Simulation summary

- LaSbRu2O6 [R32, No. 155]: PBEsol density of states within about 0.2 eV of the Fermi level 0.572 states/eV per atom, spin polarisation near the Fermi level -54.88 %, largest spin moment on one atom 0.715 μB
- AlNb6Sb [Pm-3, No. 200]: WC density of states within about 0.2 eV of the Fermi level 1.346 states/eV per atom
- Zn3Pt3Si2 [Pmmm], at 8 GPa: PBE (remark: doubtful: the k-mesh, or the interpolation on it, may be too coarse) density of states within about 0.2 eV of the Fermi level 0.303 states/eV per atom
- CuSbSe2 (copper antimony diselenide) [Immm, No. 71]: PBE+D3(BJ) density of states within about 0.2 eV of the Fermi level 0.191 states/eV per atom, energy relative to the P4mm structure 116.7 meV/atom
- NiIrMn6N2 [P4/mmm, No. 123]: PBE density of states within about 0.2 eV of the Fermi level 1.152 states/eV per atom
- Ge3Sn [P-4m2, No. 115]: PBE density of states within about 0.2 eV of the Fermi level 0.067 states/eV per atom, shear modulus (Hill average) 33.84 GPa, Young's modulus (Hill average) 83.14 GPa, elastic constant C11 99.47 GPa, elastic constant C12 19.11 GPa, elastic constant C13 34.30 GPa
- HfTa3Al2C2 [P3m1]: r2SCAN+rVV10 density of states within about 0.2 eV of the Fermi level 0.304 states/eV per atom
- Sn8AgAu [C222, No. 21], -0.75% (001) biaxial strain: PBEsol (remark: doubtful) density of states within about 0.2 eV of the Fermi level 0.448 states/eV per atom, energy relative to the unstrained cell 0.713 meV/atom